First-principles data

- triclinic K2MgPu3O12 (No. 2): DFT (r2SCAN) calculated VBM–CBM gap 0.92 eV